HSE06 (partly with r2SCAN force constants) + T-matrix and Boltzmann transport run on 4H-carborundum, substitutional Pd impurity at the C site (PdC), 4H polytype, hexagonal (h) C site, charge +2, no free-carrier scattering, 1e20 defects/cm³, averaged over directions (remark: the same calculation in r2SCAN missed its lab check on dopants that give free carriers; the defect's scattering is probably a little low; from a small supercell, whose images affect the defect strongly) finished: κL (300 K, defect IFC perturbation only) = 196 W m⁻¹ K⁻¹